Calculated properties

## Sr-site-substituted SrZrO3 in the perovskite structure (4 Ba per 8 f.u.), one quasi-random cell, stress-free, space group Pmm2, pseudocubic axes a ≤ b ≤ c
PBEsol results
remark: not checked against measurements
lattice constant a: 4.125 Å
lattice constant b: 4.130 Å
lattice constant c: 4.153 Å
volume per formula unit: 70.77 Å³
mean bond angle at the anions that join octahedra: 162.2 degrees